According to optB86b-vdW, a 2D form of monoclinic Bi4SSe3Te2 (space group C2/m, #12) (1 ML) has an ionization potential of 5.72 eV.

According to LDA, a sheet of Sn3SiS4Se4 (remark: doubtful) has an electron affinity of 5.75 eV.

According to optB88-vdW, substitutional Pb on the Al site (Pb_Al) in trigonal AlB2P3 (space group P3m1, #156) (site fraction 1/4) (remark: doubtful: it includes the strain energy of another functional's geometry) has a substitution energy of 3.88 eV.

According to MACE-MPA-0 (machine-learned potential), Eu2Pt2Al5Ga (space group Amm2) has a formation energy of -0.79 eV per atom.

At the PW91 level, monoclinic indium gallium aluminum oxide InGaAl2O6 (space group Cm, #8) shows a mean electron effective mass of 0.28 electron masses.

At the PBEsol level, monoclinic GeSi2N4 (space group P2_1/m, #11) shows a mean distance from Ge to its 4 nearest neighbours of 1.840 Å.

At the optB88-vdW+U level, substitutional P on the Se site (P_Se) (site 4 of 4) in orthorhombic manganese zinc selenide MnZn5Se6 (space group Pmm2, #25) (site fraction 1/12) shows a net spin moment of the cell of 9 μB and a largest spin moment on one atom of 4.386 μB.

At the GFN1-xTB (tight binding) level, GaAlAsP (space group I212121) shows a volume of 22.2 Å³ per atom.

According to LDA, a sheet of SnGeSe4 (space group C2/m) (3 layers) has an ionization potential of 5.93 eV.

At the PBEsol level, a neutral vacancy on the Cu sublattice (V_Cu) in cubic Li-Y-Cu compound LiYCu4 (space group F-43m, #216) (24-atom supercell) shows a density of states within about 0.4 eV of the Fermi level of 0.517 states/eV per atom.

At the PBEsol level, Ba3GeO5 (space group I4/mcm) shows a density of 6.063 g/cm³, a mean distance to the nearest neighbour of 2.188 Å, a lattice constant a of 7.296 Å, a lattice constant c of 11.62 Å and a mean distance from Ge to its 4 nearest neighbours of 1.770 Å. When Ba3GeO5 (tetragonal) is measured, the density is 5.79 g/cm³.

At the optB88-vdW level, a 2D form of trigonal Hf4Se4Te3S (space group P3m1, #156) (1 ML) (remark: doubtful: it includes the strain energy of another functional's geometry) shows a formation energy of -1.17 eV per atom.

According to r2SCAN, the (110) face of tetragonal tin oxide SnO2 (space group I-42d, #122) (slab thickness = 8.3 Å) has an ionization potential of 8.43 eV. As measured, SnO2 (P42/mnm) has an ionisation energy of 7.9 eV.

At the PBE+D3(BJ) level, monoclinic hafnium zirconium selenide HfZrSe4 (space group C2/m, #12) shows a lattice constant a of 13.71 Å, a lattice constant b of 3.727 Å, a lattice constant c of 6.448 Å, a density of 6.687 g/cm³, a mean distance to the nearest neighbour of 2.671 Å and a β of the conventional cell of 118.0 °.

According to MS2, a (001) film of ZrC (about 9 Å thick, with Hf for the outermost Zr) has a work function of 4.13 eV.

According to PET-OMAD-S (machine-learned potential), the indium nitride InN has a formation energy of -0.02 eV per atom. Measurements on it find a formation enthalpy of -0.104 eV/atom (298 K).

At the r2SCAN level, substitutional Bi on the Sn site (Bi_Sn) in monoclinic tin platinum telluride SnPtTe4 (space group P2/m, #10) (site fraction 1/4) shows a density of states within about 0.4 eV of the Fermi level of 0.386 states/eV per atom.

At the PET-OMat-S (machine-learned potential) level, a neutral vacancy on the Nb sublattice (V_Nb) in rock salt NbC (space group Fm-3m, #225) (54-atom simulation cell, Nb-rich chemical potentials) shows a formation energy of 3.89 eV.

At the PW91 level, Y2AlGaO6 (space group R-3) shows a volume of 10.9 Å³ per atom.

At the LDA level, the (11-20) surface of Li2BiNbO6 (space group R-3) (5.1 Å film) shows a mean distance to the nearest neighbour of 1.921 Å, a distance between the film's outermost nuclei of 4.656 Å and a shortest distance between two atoms of 1.758 Å.

At the PBEsol level, monoclinic AlInGa2P3As (space group Pm, #6) shows a volume of 22.1 Å³ per atom.

According to PBEsol, Y4AsPSe3 (space group P-6m2) has a bulk modulus of 60 GPa.

According to MACE-MPA-0 (machine-learned potential), rhombohedral NaSbSeTe (space group R3m, #160) has a bulk modulus of 30 GPa.

According to PBEsol, a neutral vacancy on the C sublattice (V_C) in rock salt TaC (space group Fm-3m, #225) (32-atom supercell) has a mean outward shift of the defect site's first shell of neighbours of 0.042 Å and a largest shift of a host atom of 0.042 Å.